* Sr₄Sn₂BiSbP₄ (space group I4mm, #107): GGA-PBE V/N 30 A^3/atom
* BiSbSeTe₂ (space group R3m, #160): PET-OMAD-S+D3(BJ) (machine-learned potential) V/N 29 A^3/atom
* ordered PbSn₀.₅Si₀.₅Cl₆ (space group C2, #5): PET-OMAD-S+D3(BJ) (machine-learned potential) V/N 29 A^3/atom
* zinc-blende Si₀.₅Ge₀.₅ (space group F4̄3m, #216): r²SCAN V/N 21 A^3/atom